activated complex for phosphorus diffusion into the aluminum-terminated (110) face of Al3Ti, 1.4 P atoms/nm², between its most stable site up to 2.15 Å deep and that 2.15 to 5 Å deep by rev-vdW-DF2 (remark: the saddle leads to a state with a displaced host atom) → vibrational frequency of P in the fixed host (lower of two modes across the path) 279 cm⁻¹, vibrational frequency of P in the fixed host (higher of two modes across the path) 328 cm⁻¹
transition state for diffusion of P into the Si/Ti-terminated C54-TiSi2(131) surface, axes a < b < c, 1.4 P atoms/nm², between its most stable site on the surface and that up to 2.15 Å deep by rev-vdW-DF2 (remark: the saddle leads to a state with a displaced host atom) → vibrational frequency of P in the fixed host (lower of two modes across the path) 224 cm⁻¹, vibrational frequency of P in the fixed host (higher of two modes across the path) 410 cm⁻¹